Calculated properties

We ran GAM on VPt₃S₃Se₅ (space group Cm, monoclinic) (remark: doubtful: it includes the strain energy of another functional's geometry) and found that its formation energy is -0.1 eV/atom.